First-principles data

Within DFT-HSE06, V_O with added H near the a-La₂O₃/a-HfO₂ interface (a-HfO₂ side of interface 1, d = 0.5 Å) (remark: one site in one model; shallow levels aren't counted; the passivant doesn't stay bonded at the defect; includes a wider rearrangement of the stack) is found to have a most stable defect charge state with the Fermi energy at the amorphous La₂O₃ valence-band edge of 3 e and a stable charge q with the Fermi energy at the amorphous La₂O₃ conduction-band edge of -1 e.